Calculated properties

formula & symmetry & system & functional & remark & result \\
\hline
amorphous Si2N2O & - & reaction Si-O + HF → Si-F + H-O of one molecule with one Si-O bond, at one 1.64 Å bond picked as typical, with the attacked Si bonded to 1 O and 3 N, and the leaving O to 2 Si at an angle of 114° to the bond & r2SCAN on r2SCAN+rVV10 geometries & the same calculation in r2SCAN+rVV10 missed its lab check on reaction energies; a learned potential made the glass; the attacked bond doesn't fully break & reaction energy (from the free gas and the empty glass, negative if favourable) 1.42 eV \\
bare Ge(100) in the p(2×2) buckled-dimer reconstruction relative to OH-terminated amorphous SiO2 (4.1 groups/nm²) & - & initial uptake of methylsilane with no inhibitor, precursor pressure of 10 Pa & transition-state theory on r2SCAN+rVV10 (no better than guessing on published processes) & this method missed its lab check on sticking probabilities; first steps on ideal surfaces, not a film's selectivity; one patch of a glass that a learned potential made; the slab has a lower form; this approach missed its lab check on selectivity & log10 of the uptake rate on bare Ge over that on SiO2 (400 °C) 6.9 \\
product complex of the gas-phase reaction Hf(CH3)2Cp2 + SiH(NH2)3 → HfH(CH3)Cp2 + Si(CH3)(NH2)3 & - & singlet; second reactant: a molecular model of a hydride on nitride; surface modeled: silicon nitride & ωB97M-V//ωB97X-D3(BJ) & not checked against measurements & enthalpy at 298 K relative to the separated reactants -57.0 kJ/mol \\
NiAl & Pm-3m & free-standing 1.82 nm thick (110) film, 9 atomic layers, with 8.6 O atoms/nm² adsorbed in an ordered layer on the top face & RPBE on rescaled r2SCAN geometries & - & density of states at the Fermi level (per atom of the conductor) 0.464 states/(eV atom) \\
non-crystalline In–Ga–Zn oxide with [In]:[Ga]:[Zn] = 3:1:2 & - & O atom (bonded to 1 In and 2 Ga; 2.75 Å from the defect) at an O vacancy holding one H (charge +1; as H on metal; the missing O was bonded to 2 In and 1 Ga; nearest metals Ga at 1.8 Å, In at 2.2 Å, In at 2.4 Å, Ga at 3.4 Å and Zn at 3.5 Å) & LAK on r2SCAN geometries & such values missed their lab check; a learned potential made the glass & quadrupole coupling C_Q of ¹⁷O 4.01 MHz \\
3C-SiC & F-43m & W on Si's site, in its lowest form at each charge & DD-r2SCAN & not checked against measurements & relaxation volume (charge +2, Fermi level at the valence band top) 5.5 Å³; relaxation volume (charge +2, Fermi level at the conduction band bottom) 4.9 Å³; slope of the formation energy with tensile biaxial strain in the (001) plane (charge +2, Fermi level at the valence band top) -109 meV/%; slope of the formation energy with tensile strain under uniaxial stress along [110] (charge +2, Fermi level at the valence band top) -58 meV/% \\
magnesium plumbide & Pnma & at the r2SCAN equilibrium geometry, lattice constants ordered b < a < c & r2SCAN + spin-orbit coupling & - & mean Fermi velocity 7.24 ×10⁵ m/s \\
free pair of neutral neon and lead atoms & - & lowest-lying state found, central collision (b = 0), energy in the centre-of-mass frame & scalar-relativistic r2SCAN & not checked against measurements & distance of closest approach (at 300 eV) 0.770 Å; distance of closest approach (at 1000 eV) 0.540 Å; distance of closest approach (at 3000 eV) 0.3688 Å \\
phosphosilicate glass with one P to eight Si (modelled as Si32P4O74) & - & one Xe atom, at one cell's bottleneck, centred 2.83 Å from the nearest atom of the undisturbed glass, closest contact Xe to O 3.06 Å, at the transition state & r2SCAN+rVV10 & the glass is a bond-switching model; bonds of the glass change; the gas only turns or shifts at the saddle; counted from a lower form of the glass & Bader charge of Xe 0.06 e; largest displacement of an atom of the glass 1.53 Å; strain energy of the glass 1.43 eV \\
amorphous oxide of In and Ga in the atomic ratio 3:1 & - & O atom (bonded to 1 In and 2 Ga; 3.87 Å from the defect) at an O vacancy holding one H (charge -1; as H on metal; the missing O was bonded to 3 In and 1 Ga; nearest metals Ga at 1.3 Å, In at 1.7 Å, In at 2.6 Å, In at 2.6 Å and In at 3.7 Å) & r2SCAN & such values missed their lab check; a learned potential made the glass; metals trap two of the electrons, and in HSE06 such forms are almost never as stable as charge +1 & quadrupole coupling C_Q of ¹⁷O 5.80 MHz; field-gradient asymmetry η 0.29 \\
Σ5 (430)/(100)[001] asymmetric tilt grain boundary in rock-salt TiN & - & - & PBEsol & not checked against measurements & work of separation 2.06 J/m² \\
Au_5 cluster on a 1T-HfS2 monolayer & - & minimum-energy configuration found, non-reacted with the surface & r2SCAN+rVV10 & this method missed its lab check; rests on an intact structure that is metastable against reacting with the surface & binding energy per atom against isolated adatoms (positive if bound) 1.21 eV; energy to detach one atom as an isolated adatom 1.71 eV \\
V_O near the SiO2/Si(001) interface & - & at a depth of 0.6 Å in amorphous SiO2 from interface 2, 2-fold coordinated by Si & HSE06 & one site in one model; one charge is only metastable; this method missed its lab check; includes rebonding & mass-weighted displacement ΔQ between the charge states (+2/0) 14.6 amu^½ Å \\
amorphous In-Zn oxide (In:Zn = 1:5) & - & O atom (bonded to 4 Zn at 1.91 to 2.13 Å), defect-free, quenched sample 2 & r2SCAN with semicore states & such values missed their lab check; a learned potential made the glass & quadrupole coupling C_Q of ¹⁷O 2.86 MHz \\
an N vacancy near the interface of Si3N4 on the polar faces of GaN & - & 3.9 Å into the GaN from interface 1, the Ga face, (0001), of GaN against Si3N4, at a site bonded to 4 Ga & TASK & one site in one model; shallow levels aren't counted & stable charge with the Fermi level at the VBM of GaN 1 e; stable charge with the Fermi level at the CBM of GaN -1 e \\
gallium nitride & - & Re dopant on a Ga site, spin state with total moment 2 μB for defect charge +2 and 1 μB for defect charge +1 & r2SCAN & - & mass-weighted displacement ΔQ between the charge states (+2/+1) 2.08 amu^½ Å; largest displacement of an atom between the charge states (+2/+1) 0.12 Å \\
amorphous InGaZnO4 with a low mass density of 5.53 g cm⁻³ & - & O atom (bonded to 3 Ga; 2.60 Å from the defect) at interstitial H (charge -1; as a hydroxyl; nearest metals Zn at 2.5 Å, Ga at 2.6 Å, In at 2.7 Å, Zn at 2.8 Å and Ga at 3.0 Å) & r2SCAN & such values missed their lab check; a learned potential made the glass; the structure isn't a minimum in HSE06; metals trap two of the electrons, and in HSE06 such forms are almost never as stable as charge +1; includes a lasting rearrangement of the glass & quadrupole coupling C_Q of ¹⁷O 4.57 MHz; field-gradient asymmetry η 0.81 \\
Y,Sc-codoped t-ZrO2 (P42/nmc) with 6.25% Y and 6.25% Sc on the cation sublattice and 3.12% of O sites vacant for charge compensation & - & unstressed, disorder represented by a single Zr28Y2Sc2O62 quasirandom cell & r2SCAN+rVV10 & this method missed its lab check & mean static permittivity (at fixed strain) 33.9; lowest principal static permittivity (at fixed strain) 25.5; middle principal static permittivity (at fixed strain) 33.1; highest principal static permittivity (at fixed strain) 43.2 \\
zirconium nitride & Fm-3m & Cu dopant on a N site, chemical potentials bounded by the elemental phases or spontaneous vacancy formation, competing compounds not considered & RPBE on r2SCAN geometries & not checked against measurements & solution energy (Zr-rich, Cu from bulk Cu) 2.45 eV; solution energy (N-rich, Cu from bulk Cu) 4.42 eV \\
gaseous MeCH=NH⁺ & - & doublet, cation of: ethanimine & ωB97X-D3(BJ) & - & Hirshfeld charge on the CH3 group 0.28 e; Hirshfeld charge on the CH group 0.36 e; Hirshfeld charge on the NH group 0.36 e; Hirshfeld spin population on the CH3 group 0.07; Hirshfeld spin population on the CH group 0.13; Hirshfeld spin population on the NH group 0.80 \\
beta-silicon nitride & - & As dopant on a Si site, charge -2, spin 1/2, about C1 symmetry, nucleus: N with 2 Si at 1.71 Å and 1 As at 1.91 Å, 1.91 Å from the atom with the most spin & HSE06 & this charge is never the stable one & principal ¹⁴N hyperfine value (smallest in size) -1.22 MHz; principal ¹⁴N hyperfine value (middle in size) -1.71 MHz; principal ¹⁴N hyperfine value (largest in size) 5.85 MHz; core-polarization part of the isotropic ¹⁴N hyperfine coupling -1.89 MHz \\
RuGa & Pm-3m & slip on (110) with slip vector [001] & RPBE on r2SCAN geometries & not checked against measurements & unstable stacking fault energy (relaxed only along the normal) 682 mJ/m² \\
the reaction NH2N* → NH2* + N* on Rh(111) & - & - & rev-vdW-DF2 & not checked against measurements & reaction energy (each species adsorbed separately) -1.07 eV \\
non-crystalline In–Ga–Zn oxide with [In]:[Ga]:[Zn] = 1:4:1 & - & Ga atom (neighbours O at 1.83, 1.83, 1.84 and 1.87 Å; nearest metal Ga at 3.00 Å; 4.42 Å from the defect) at an O vacancy (charge +1; the missing O was bonded to 1 In and 2 Ga; nearest metals In at 1.2 Å, Ga at 2.6 Å, Ga at 3.1 Å, Ga at 3.3 Å and Zn at 3.4 Å) & HSE06 on r2SCAN geometries & not checked against measurements; a learned potential made the glass; this method's Ga and In couplings were 30 to 70% too small in two measured radicals; the isotropic part lacks core polarization; this form is never the stable one in HSE06 & isotropic ⁶⁹Ga hyperfine coupling 23.7 MHz; principal ⁶⁹Ga hyperfine value (smallest in size) 22.7 MHz; principal ⁶⁹Ga hyperfine value (middle in size) 23.0 MHz; principal ⁶⁹Ga hyperfine value (largest in size) 25.5 MHz \\